First-principles data

| Formula | Space group | Theory | Remark | Result |
|---|---|---|---|---|
| Sc2MgPd2 intermetallic | Immm, no. 71 | r2SCAN | - | n(Sc 3d) per atom summed over filled states 1.8; barycentre of the filled part of the Sc 3d band referenced to the Fermi energy -1.96 eV; n(Pd 4d) per atom summed over filled states 9.4; barycentre of the filled part of the Pd 4d band referenced to the Fermi energy -3.73 eV |
| ZnNi4O5 (zinc nickel oxide) | C2/m, no. 12 | r2SCAN+U | - | second-order elastic constant C11 332 GPa; second-order elastic constant C12 150 GPa; second-order elastic constant C13 142 GPa; second-order elastic constant C22 341 GPa; second-order elastic constant C23 137 GPa; second-order elastic constant C33 345 GPa |
| La6Rh2In intermetallic | C2/m, no. 12 | r2SCAN | - | volume per atom 30 Å³/atom |
| LiCuCrF6 | C2/c | r2SCAN+U | - | effective mass of electrons at an angle of 14° to [10−1] 2.6 m0; effective mass of electrons at an angle of 19° to [101] 7.9 m0 |
| MnUF6·3H2O | C2/c, no. 15 | HSE06 | - | magnitude of the largest Mn magnetic moment within atomic spheres 4.25 Bohr magnetons; magnitude of the largest U magnetic moment within atomic spheres 1.71 Bohr magnetons |
| Y2MnNiGe4 (yttrium manganese nickel germanide) | Amm2, no. 38 | r2SCAN | - | V_zz(Mn) -3.07 ×10²¹ V/m²; electric field gradient asymmetry η at the manganese nucleus 0.76; magnitude of e²qQ/h at the Mn site 24.5 MHz; highest Mn NQR frequency 6.74 MHz; V_zz(Ni) 1.12 ×10²¹ V/m²; electric field gradient asymmetry η at the nickel nucleus 0.34 |
| Er3Cu4Ge4 (erbium copper germanide) | Immm, no. 71 | r2SCAN | - | optical reflectivity R at 450 nm 47 %; optical reflectivity R at 550 nm 44 %; optical reflectivity R at 633 nm 48 %; optical reflectivity R at 650 nm 49 % |
| C8H12BiCu2I5N4 | P-1, no. 2 | r2SCAN+rVV10 | - | effective mass of electrons at an angle of 4° to the crystallographic c axis 1.9 m0; electron effective mass m_e* at 4° from a 3.2 m0 |
| Hf2PdPt3 intermetallic | Pmc21, no. 26 | r2SCAN | - | DOS at the Fermi level 0.30 per eV per atom |
| La3ZnIn2 intermetallic | P-3m1, no. 164 | r2SCAN | - | average interband ε₂ between 800 and 2500 nm 34 |
| Zr2PdIn intermetallic | P4/mmm, no. 123 | r2SCAN | - | plasma energy ħω_p 4.47 eV; rms Fermi velocity ⟨v_F²⟩^(1/2) 4.73 ×10⁵ m/s; ρ_0λ product 12.5 ×10⁻¹⁶ Ω m²; ω_p,min 4.40 eV; ħω_p (max) 4.61 eV; ρ × λ (best axis) 11.9 ×10⁻¹⁶ Ω m² |
| AgAu6Sb (silver gold antimonide) | Fmmm, no. 69 | r2SCAN | - | interband part of Im ε(ω) at a photon energy of 3 eV 8.9; interband part of Im ε(ω) at a photon energy of 5 eV 5.5 |
| Cu3Au-type Pt3Pb | - | r2SCAN | - | mean net atomic charge of Pt from Bader analysis -0.32 e; mean net atomic charge of Pb from Bader analysis 0.97 e |
| RbTl2USe4 (rubidium thallium uranium selenide) | P2/m, no. 10 | r2SCAN+rVV10 | - | DOS effective mass m_d* of the conduction band 11 m0; 300 K effective density of conduction-band states N_C 9.2e+20 cm^-3; ΔE to next CB (same spin) 0.00 eV; effective mass of a hole (m*_h) 1.3 m0; effective hole mass for density of states calculations 1.8 m0; effective density of states in the valence band at room temperature 6.3e+19 cm^-3 |
| Sr2Ag3GaGe4 | P-4m2 | r2SCAN | - | ρ × λ (worst axis) 68.1 ×10⁻¹⁶ Ω m² |
| AgSb2O6 | C2/m, no. 12 | r2SCAN | elastically unstable | second-order elastic constant C44 5.4 GPa; second-order elastic constant C55 47.5 GPa; second-order elastic constant C66 43.8 GPa; second-order elastic constant C15 31.6 GPa; second-order elastic constant C25 1.7 GPa; second-order elastic constant C35 20.4 GPa |
| Np3Si2 (neptunium silicide) | P4/mbm, no. 127 | r2SCAN | - | saturation magnetic polarisation J_s 1.33 T; spin polarization ratio at the Fermi level 56 % |
| Fr2PdCl6 (francium palladium chloride) | Fm-3m, no. 225 | r2SCAN+SOC | - | valence-band spin splitting 0.00 meV; k-linear spin-splitting coefficient of the valence band 0.00 eV Å; magnitude of the conduction-band spin splitting 0.00 meV; linear spin-splitting coefficient of the conduction band 0.00 eV Å |
| La2C2Bi | C2/c, no. 15 | r2SCAN | - | ρ × λ (worst axis) 46.4 ×10⁻¹⁶ Ω m² |
| SrAg2SnSi (strontium silver tin silicide) | I4mm, no. 107 | r2SCAN | - | DOS(E_F) (with SOC) 0.30 per eV per atom |
| C6H6BFO2 | P21/c, no. 14 | r2SCAN+rVV10 | - | n(C 2p) per atom summed over filled states 2.8; DOS-weighted average of E − E_VBM over occupied C 2p states -4.14 eV; n(H 1s) per atom summed over filled states 0.6; DOS-weighted average of E − E_VBM over occupied H 1s states -5.79 eV; n(B 2p) per atom summed over filled states 1.3; DOS-weighted average of E − E_VBM over occupied B 2p states -5.01 eV |
| LiTl2RhBr6 | P-3m1 | r2SCAN+rVV10 | - | minimum Rh–Br interatomic distance 2.49 Å; minimum Li–Br interatomic distance 2.65 Å; minimum Tl–Br interatomic distance 3.39 Å |
| ScH2I3 | P63/mmc, no. 194 | r2SCAN+rVV10 | - | energy above hull (E_hull) 50 meV atom⁻¹; cohesive energy of the solid 3.12 eV per atom; ρ 3.57 g/cm3; formation energy E_f calculated with spin–orbit coupling (SOC) -0.898 eV per atom |
| Sn4SbAsSe2 | P2/m | r2SCAN+rVV10 | - | ρ × λ (worst axis) 13.1 ×10⁻¹⁶ Ω m² |